crystal  space group  case  theory  remark  result  measured
(010)-oriented BaAsBr surface  Cc  9.8 Å film  HSE06  doubtful: the cells may differ in a second way, such as a distortion that only some of them made, so their differences needn't come from the stated change  calculated energy band gap 0.91 eV  -
SnGeO4  I41md  (110) surface, 7.0 Å film  HSE06  doubtful: the step to a band edge, which was taken from another method's bands, may not hold here  E_vac − E_VBM 9.11 eV  -
(11-20)-oriented AlCu surface  R-3m  5.5 Å film  PBEsol  -  surface energy γ 1.35 J/m2  -
(11-20)-oriented GaAl2AsSb2 surface  P3m1  6.4 Å film  PBE  -  E_vac − E_VBM 4.95 eV  -
Cd3Hg2S4Se  R3m  -  PBE  -  formation energy per atom -0.45 eV per atom  -
GdN  Fm-3m  (001) surface, 12.2 Å film  LDA  -  total magnetic moment per atom 3.50 μB/atom  -
Ba2ZrTiO6  P4/mmm  -  r2SCAN  -  average volume per atom 13.8 Å³ per atom  -
Ga6P5N  P31m  -  PBE  -  average volume per atom 19.0 Å³ per atom  -
HfTiS2Se2  P3m1  -  rVV10  -  lattice parameter a 3.635 Å; lattice parameter c 11.93 Å  -
(001)-oriented SrCuO2 surface  Cmcm  4.0 Å film  PBE  -  average nearest-neighbor distance 2.000 Å; film thickness measured between the outermost atomic centers 2.380 Å; minimum interatomic distance 1.836 Å  -
MgGeO3 (magnesium metagermanate)  C2/m  Vac(Mg)^{×}, 30-atom cell  PBE  -  mean radial displacement of the defect's first coordination shell (positive outward) 0.145 Å; maximum host-atom displacement 0.287 Å  -
TiMoS4  P-6m2  Mo(Ti)^{×}, 24-atom cell  GFN1-xTB (tight binding)  doubtful: it relaxed to a cell whose proportions differ from the given one's by over 8%  DOS within ~0.4 eV of EF 0.492 states/eV per atom  -
rutile TiO2  P42/mnm  (110) surface, 6.6 Å film  PBE  -  surface energy γ 0.27 J/m2  TiO2 (rutile, P42/mnm): mean surface energy = 2.2 J/m² (anhydrous surface)
(0001)-oriented beta-silicon nitride surface  P63/m  4.4 Å film  SevenNet-0+D3(BJ) (machine-learned potential)  -  surface energy γ 3.08 J/m2  Si3N4 (phase not stated): mean surface energy = 1.8 J/m² (powder, clean, not oxidised)
In2SeS  R3m  sheet, 4 layers  PBE+D3(BJ)  doubtful  hole eff. mass (directional harmonic avg.) 2.198 m_0  -
NiAgIn4  I422  -  PBE  without LO-TO splitting  highest-frequency Γ mode without LO–TO splitting 181 cm-1  -
TaMo3S8  P-6m2  -  vdW-DF-cx  doubtful  DOS within ~0.4 eV of EF 0.174 states/eV per atom  -
Bi4S3Se3  C2/m  isolated sheet, 2 layers  HSE06@PBE  -  calculated energy band gap 0.97 eV  -
ScGe (scandium monogermanide)  Cmcm  (001) face, 9.3 Å film  PBEsol  -  surface energy γ 1.38 J/m2  -
TlAuP2  R3m  -  PBEsol  -  calculated energy band gap 0.00 eV  -
GaAl2PAs2  P3m1  neutral As vacancy (next to 4 Al), under +1.5% of biaxial strain in the (0001) plane (on the ordered crystal's own axes), 24-atom cell, from the pure elements  MACE-MPA-0+D3(BJ) (machine-learned potential)  -  formation enthalpy 3.60 eV  -
Cd10Hg2SeSTe10  P1  -  Stillinger-Weber (force field)  -  bulk modulus B 45 GPa  -
TiZr2NbO8  Pmmm  -  revPBE  -  calculated energy band gap 0.00 eV  -
Ba3Al3Si2Ge  R32  -  r2SCAN+rVV10  doubtful: it includes the strain energy of another functional's geometry  formation energy per atom -0.51 eV per atom  -